Computed values

- La3IrNi2Sn3 [P-62m], (10-10) surface, 19.2 Å film: BEEF-vdW mean density of states in a window of roughly ±0.2 eV centred on E_F 0.516 states/eV per atom
- WMo₂Co₂ [I4mm, no. 107]: r2SCAN mean density of states in a window of roughly ±0.2 eV centred on E_F 0.483 states/eV per atom, spin polarisation near the Fermi level -45.70 %, largest local magnetic moment (spin contribution) 1.211 μB
- BaPt₂In (101̄0) surface [P6₃/mmc, no. 194], thickness t = 12.0 Å: PBEsol mean density of states in a window of roughly ±0.2 eV centred on E_F 0.574 states/eV per atom
- WRh₅ (101̄0) surface [P6̄2m, no. 189], thickness t = 16.3 Å: r2SCAN+D3(BJ)-ATM+SOC mean density of states in a window of roughly ±0.2 eV centred on E_F 1.178 states/eV per atom
- Co₃CuAl₂ (112̄0) surface [P3m1, no. 156], thickness t = 3.9 Å: PBEsol mean density of states in a window of roughly ±0.2 eV centred on E_F 1.134 states/eV per atom, spin polarisation near the Fermi level -42.53 %, largest local magnetic moment (spin contribution) 1.631 μB
- Au₃Bi₅Sb (101̄0) surface [P31m, no. 157], thickness t = 17.6 Å: optPBE-vdW mean density of states in a window of roughly ±0.2 eV centred on E_F 0.513 states/eV per atom
- Ti₅Te (100) surface [Cmmm, no. 65], thickness t = 4.0 Å: MVS mean density of states in a window of roughly ±0.2 eV centred on E_F 1.153 states/eV per atom
- Ta₂Rh₃ [Fdd2, no. 43]: v2-sregTM mean density of states in a window of roughly ±0.2 eV centred on E_F 0.677 states/eV per atom
- YPd₂ZnGa₂ (112̄0) surface [P3̄m1, no. 164], thickness t = 4.3 Å: HSE06 (remark: doubtful) mean density of states in a window of roughly ±0.2 eV centred on E_F 0.419 states/eV per atom
- MgIrAgIn [F-43m], (110) surface, 4.6 Å film: v2-sregTM mean density of states in a window of roughly ±0.2 eV centred on E_F 0.538 states/eV per atom
- Ti₃Ru (110) surface [P4/mmm, no. 123], thickness t = 4.3 Å: HSE03 mean density of states in a window of roughly ±0.2 eV centred on E_F 0.921 states/eV per atom
- Fe₃GaAl₂ (110) surface [P4/mmm, no. 123], thickness t = 8.1 Å: r2SCAN mean density of states in a window of roughly ±0.2 eV centred on E_F 0.564 states/eV per atom, spin polarisation near the Fermi level -27.12 %, largest local magnetic moment (spin contribution) 2.625 μB
- Ni₂As (111) surface [Fm3̄m, no. 225], thickness t = 9.3 Å: HSE06 mean density of states in a window of roughly ±0.2 eV centred on E_F 0.612 states/eV per atom
- BaPtSi₃ (100) surface [I4mm, no. 107], thickness t = 11.0 Å: LDA mean density of states in a window of roughly ±0.2 eV centred on E_F 0.428 states/eV per atom
- TiCoGe [Pnma], (100) surface, 9.2 Å film: HSE06 mean density of states in a window of roughly ±0.2 eV centred on E_F 0.101 states/eV per atom
- CaIrGaAl (001) surface [C2/m, no. 12], thickness t = 14.2 Å: vdW-DF-cx mean density of states in a window of roughly ±0.2 eV centred on E_F 0.453 states/eV per atom
- SrRhSn [P4/nmm, no. 129]: PBEsol mean density of states in a window of roughly ±0.2 eV centred on E_F 0.717 states/eV per atom, Voigt–Reuss–Hill shear modulus 28.47 GPa, Young's modulus E in the Hill approximation 72.33 GPa, elastic stiffness constant C11 100.6 GPa, elastic stiffness constant C12 37.80 GPa, elastic stiffness constant C13 34.58 GPa
- Ni₂CuAl₄ (010) surface [Amm2, no. 38], thickness t = 4.1 Å: PBEsol mean density of states in a window of roughly ±0.2 eV centred on E_F 0.630 states/eV per atom
- V₃C (100) surface [Pmmn, no. 59], thickness t = 6.2 Å: r2SCAN+D3(BJ) mean density of states in a window of roughly ±0.2 eV centred on E_F 0.674 states/eV per atom, spin polarisation near the Fermi level -23.69 %, largest local magnetic moment (spin contribution) 1.330 μB
- MoCo₃Al₂ [P4/mmm, no. 123]: r2SCAN mean density of states in a window of roughly ±0.2 eV centred on E_F 0.415 states/eV per atom
- TbNi₂B₂C (100) surface [I4/mmm, no. 139], thickness t = 7.0 Å: PBEsol mean density of states in a window of roughly ±0.2 eV centred on E_F 1.495 states/eV per atom, spin polarisation near the Fermi level -72.07 %, largest local magnetic moment (spin contribution) 5.872 μB
- PdCuIn₄ [I422, no. 97]: r2SCAN (remark: doubtful) mean density of states in a window of roughly ±0.2 eV centred on E_F 0.371 states/eV per atom
- WSnS2Se2 [Cm], sheet, 3 layers: LDA mean density of states in a window of roughly ±0.2 eV centred on E_F 0.321 states/eV per atom
- Pd₄AuIn (100) surface [C2/m, no. 12], thickness t = 8.4 Å: HSE06 mean density of states in a window of roughly ±0.2 eV centred on E_F 0.341 states/eV per atom